Calculated properties

Within DFT (r2SCAN), CsNaLaF5 [C2/c] is found to have an energy above hull of 109 meV/atom, a cohesive energy of 4.88 eV/atom and a density of 3.50 g/cm³. CaRu2B2 [C2/c] was studied in DFT (r2SCAN), where its mean interband ε2 from 800 to 2500 nm equals 28. Within r²SCAN+rVV10 shifted to the HSE06 gap, C28H22CuN8O6 [P-1] is found to have an onset of direct absorption at 1 per μm of 4.38 eV, a computed onset above band gap of 1.15 eV, an onset of direct absorption at 10 per μm of 4.62 eV, a direct absorption at 589 nm of 0.00 per μm and an efficiency of an ideal solar cell 0.5 μm thick by direct absorption of 0.6 %. La4Sb2N2Se [C2/m] was studied in hybrid DFT (HSE06), where its computed band gap equals 0.00 eV. Within DFT (r2SCAN), Zr4C2SbAs [P-6m2] is found to have a volume of 17.2 Å³ per atom. Within r²SCAN+rVV10, Sb2Po2Se [R-3m] is found to have a volume of 32.2 Å³ per atom. Within DFT (r2SCAN), EuPt4B [P6/mmm] is found to have a magnetisation of 0.79 T and a spin polarisation at Fermi level of 64 %. Within DFT (r2SCAN), Gd3Mg3Hg2Zn [P-62m] is found to have a volume of 24.3 Å³ per atom. KNaLaBiO5 [P4/nmm] was studied in DFT (r2SCAN), where its mean Bader charge (K) equals 0.86 e, its mean Bader charge (Na) equals 0.88 e, its mean Bader charge (La) equals 2.19 e, its mean Bader charge (Bi) equals 2.42 e and its mean Bader charge (O) equals -1.27 e. ScZr6In [P4/mmm] was studied in DFT (r2SCAN), where its resistivity times mean free path along worst axis equals 28.6 ×10⁻¹⁶ Ω m². Within hybrid DFT (HSE06), Na2MgGeO4 [Pc] is found to have a computed least direct gap of 5.27 eV and a computed band gap with spin-orbit coupling of 5.16 eV. NiRhZn2 [P4/mmm] was studied in DFT (r2SCAN), where its computed band gap equals 0.00 eV. Li2AgVCl6 [R3] was studied in r²SCAN+U, where its nearest neighbours (V–Cl) equals 2.40 Å, its nearest neighbours (Li–Cl) equals 2.49 Å and its nearest neighbours (Ag–Cl) equals 2.63 Å. NaSr2InCl8 [P2/m] was studied in hybrid DFT (HSE06), where its computed least direct gap equals 4.94 eV and its computed band gap with spin-orbit coupling equals 4.84 eV. Within DFT (r2SCAN), Ca3NiAu [C2/m] is found to have a computed band gap with spin-orbit coupling of 0.00 eV. Within r²SCAN+rVV10, C15H11F2NO [P-1] is found to have a field gradient Vzz (O) of -17.2 ×10²¹ V/m², a field gradient's asymmetry (O) of 0.09, a quadrupole coupling size (O) of 10.6 MHz, a highest NQR line (O) of 3.18 MHz, a field gradient Vzz (N) of -8.55 ×10²¹ V/m² and a field gradient's asymmetry (N) of 0.27. BaCaNiF6 [P-31c] was studied in r²SCAN+U, where its electron effective mass equals 33.00 electron masses. Within DFT (r2SCAN), aluminum (Al) [P4_132] is found to have a formation energy of 0.08 eV per atom. Sr3MgGe2 [Ibam] was studied in DFT (r2SCAN), where its hole mass (along c) equals 0.58 m_e, its hole mass (along a) equals 0.64 m_e and its hole mass (along b) equals 1.8 m_e. RaAc2F8 [C2/m] was studied in DFT (r2SCAN), where its nearest neighbours (Ac–F) equals 2.46 Å and its nearest neighbours (Ra–F) equals 2.78 Å. MgMoO4 [C2/c] was studied in r²SCAN+rVV10, where its bulk modulus equals 63 GPa. Within DFT (r2SCAN), Hf2Co3Pt3 [Pmmm] is found to have a mean Bader basin volume (Hf) of 11.7 Å³, a mean Bader basin volume (Co) of 12.1 Å³ and a mean Bader basin volume (Pt) of 18.8 Å³. Mg3Pt4Si2 [C2/m] was studied in DFT (r2SCAN) (remark: metallic, and in good metals electrons carry most of the heat), where its bulk over shear modulus equals 2.99, its longitudinal sound speed equals 3.93 km/s, its transverse sound speed equals 1.89 km/s, its mean sound speed equals 2.13 km/s, its Debye temperature equals 251 K and its minimum lattice thermal conductivity equals 0.67 W/(m K). La2Ru [Pnma] was studied in DFT (r2SCAN), where its nearest neighbours (La–Ru) equals 2.69 Å. Within DFT (r2SCAN), CrTiVTe4 [Cm] is found to have an electrons per atom (filled shells, Te 5s) of 1.8, a band centre from the Fermi level (filled shells, Te 5s) of -11.59 eV, an electrons per atom (filled shells, Te 5p) of 4.5 and a band centre from the Fermi level (filled shells, Te 5p) of -3.24 eV. Within DFT (r2SCAN), TiFeAl2 [F-43m] is found to have a plasma frequency of 1.60 eV, a rms Fermi velocity of 2.98 ×10⁵ m/s and a resistivity times mean free path of 58.1 ×10⁻¹⁶ Ω m². Within DFT (r2SCAN), Ca2P2S6 [P2_1/c] is found to have an energy above hull of 0.0 meV/atom, a cohesive energy of 4.11 eV/atom and a density of 2.50 g/cm³. Within DFT (r2SCAN), NdMnSi [P4/nmm] is found to have a formation energy of -0.62 eV per atom. Within r²SCAN+rVV10, Rb3USb3Se8 [R-3m] is found to have an electrons per atom (filled shells, Rb 4p) of 6.0, a band centre from the valence band top (filled shells, Rb 4p) of -11.52 eV, an electrons per atom (filled shells, U 6d) of 2.4, an electrons per atom (filled shells, U 5f) of 2.9, a band centre from the valence band top (filled shells, U 5f) of -0.62 eV and an electrons per atom (filled shells, Sb 5s) of 2.0. Within r²SCAN+rVV10, RbTlPu2Cl8 [P2/m] is found to have a nearest neighbours (Pu–Cl) of 2.66 Å, a nearest neighbours (Tl–Cl) of 3.13 Å and a nearest neighbours (Rb–Cl) of 3.19 Å. AgNi2TeO6 [P1] was studied in r²SCAN+U, where its effective density of valence states at 300 K equals 5.1e+19 per cm³, its distance to the next valence band of its spin equals 0.47 eV and its distance to the valence top of the other spin equals 0.25 eV. Cs2AcBiSe4 [P2/m] was studied in r²SCAN+rVV10, where its formation energy equals -1.50 eV per atom.